Simulation summary

| formula | case | functional | remark | result |
|---|---|---|---|---|
| t-Hf₀.₅Zr₀.₅O₂ (101) slab in vacuum (P42/nmc, 6 cation layers) | indexed on a 3.6 × 3.6 × 5.2 Å cell, Hf and Zr in alternate planes, with 2 H2O taken up on each face, doped with 2 Y for Hf and 1 O vacancy per 45 Å² cell, dopants in the middle layers | r2SCAN+rVV10 | not checked against measurements; sensitive to the arrangement of H; its sign can depend on which middle layer the dopants took | doping-induced change in the vacuum-level step (face with the higher undoped vacuum level minus face with the lower) 0.25 eV |
| a free-standing (001) film of 6 cation layers cut from polar orthorhombic (Pca21) HfO2 | polar axis c, 1×2 cell, with 2 × (OH⁻ added on the positive face and H⁺ added on the negative face), doped with 1 Al for Hf and 1 F for O per 52 Å² cell, dopants in the middle layers | r2SCAN+rVV10 | not checked against measurements; includes a rearrangement of a face; sensitive to the arrangement of H; its sign can depend on which middle layer the dopants took | doping-induced change in the vacuum level difference (positive polar surface minus negative polar surface) -1.65 eV |
| slab model of the orthorhombic Pca21 ZrO₂ (001) surface (free-standing, 6 cation layers) | polarization along the c axis, 1×2 cell, 2 added OH⁻ ions on the positive face and 2 added H⁺ ions on the negative face, 1 La_Zr with 1 H_i in the 53 Å² cell, dopants in the outer cation layer of the negative polar surface | LDA on r2SCAN+rVV10 geometries | not checked against measurements; sensitive to the arrangement of H | doping-induced change in the vacuum level difference (positive polar surface minus negative polar surface) 0.37 eV |
| m-ZrO₂ (1̄11) slab in vacuum (P21/c, 6 cation layers) | 2 × H₂O on each surface, 2 Al replacing Zr with 1 O vacancy per 44 Å², dopants in cation layer 1 | r2SCAN+rVV10 | not checked against measurements; includes a lasting rearrangement of the host; sensitive to the arrangement of H | doping-induced change in the vacuum level difference (dopant-side surface minus opposite surface) -0.73 eV |